r²SCAN+U run on Mn4Ta2O9 [P-3c1] finished: formation energy per atom = -2.62 eV per atom
r²SCAN+rVV10 run on Bi4As2S3 [P-3m1] finished: D_calc = 7.38 g/cm3, energy relative to competing phases = 30 meV/atom, atomization energy per atom = 3.08 eV per atom, DOS(EF) = 0.10 per eV per atom
r²SCAN+U run on CrGa2O5 [P2/m, monoclinic] finished: formation energy per atom = -2.10 eV per atom
r2SCAN run on PdVAs [P-62m, hexagonal] finished: max. atomic moment = 2.21 μ_B, net magnetization = 0.00 T, unsigned degree of spin polarisation at EF = 0.00 %, energy change from FM to the most stable non-FM ordering = -65 meV per magnetic atom
r²SCAN+rVV10 run on Mo5P3 [P21/m, monoclinic] finished: formation energy per atom = -0.52 eV per atom
r²SCAN+U run on CsFeO2 [P21/c] finished: formation energy per atom = -1.71 eV per atom
r²SCAN+rVV10 run on Ir2OS3 [Cm] (remark: the magnetic order is undecided) finished: total magnetic moment per atom = 0.02 μ_B/atom
HSE06 run on Mg2Si3B4F28 [P3, trigonal] finished: computed Eg = 10.06 eV
r²SCAN+U run on MgCrP4O12 [C2/c] finished: formation energy per atom = -2.51 eV per atom
r2SCAN run on Ti7CrAl4N4 [P63mc] finished: D_calc = 4.45 g/cm3, energy relative to competing phases = 66 meV/atom, atomization energy per atom = 5.54 eV per atom, DOS(EF) = 0.36 per eV per atom
r²SCAN+rVV10 run on Co2GeTe5 [Pnnm], no spin finished: D_calc = 7.25 g/cm3, atomization energy per atom = 3.31 eV per atom, DOS(EF) = 0.654 per eV per atom
r²SCAN+U run on FeCu3La4O12 [R-3, rhombohedral] finished: formation energy per atom = -2.42 eV per atom
r2SCAN run on Th3BaON4 [R3m, rhombohedral] finished: modulus of rigidity (G) = 44 GPa, Young's modulus E = 121 GPa
r2SCAN run on Mg3La2N4 [P21/c, monoclinic] finished: total magnetic moment per atom = 0.00 μ_B/atom
r2SCAN run on LuCr2Zn4 [I4/mmm] finished: max. atomic moment = 3.21 μ_B, net magnetization = 0.00 T, unsigned degree of spin polarisation at EF = 0.00 %, energy change from FM to the most stable non-FM ordering = -626 meV per magnetic atom
r²SCAN+rVV10 run on Au2CdZn [Fm-3m] finished: D_calc = 13.96 g/cm3, energy relative to competing phases = 51 meV/atom, atomization energy per atom = 2.83 eV per atom, DOS(EF) = 0.23 per eV per atom
r2SCAN run on Li2Mn2GaTe5 [P1] finished: mean atomic volume = 30.5 Å3/atom
r2SCAN run on Sr6GeRu3SbO18 [P1, triclinic] finished: max. atomic moment = 1.38 μ_B, net magnetization = 0.00 T, energy change from FM to the most stable non-FM ordering = -32.6 meV per magnetic atom
r2SCAN run on Au3PtCs5 [P63/mmc, hexagonal] finished: formation energy per atom = -0.25 eV per atom
r2SCAN run on Ho2Ir6B [Fm-3m] finished: mean atomic volume = 15.2 Å3/atom
r²SCAN+rVV10 run on PtCuAgS2 [P-4m2, tetragonal] finished: formation energy per atom = -0.27 eV per atom
r2SCAN run on SrSi8 [R-3m] finished: mean atomic volume = 21.6 Å3/atom
r2SCAN run on Fe6CoRh2 [I4/mmm] finished: bulk modulus K = 198 GPa
r²SCAN+rVV10 run on Zr2PON [P4/nmm, tetragonal] finished: formation energy per atom = -2.04 eV per atom